DFT results

formula, symmetry, case, theory, average volume per atom [Å^3/atom]
Ti2PdNi3Al2, P3m1, +1% uniaxial strain along [1-100], PET-OMAD-S (machine-learned potential), 13.6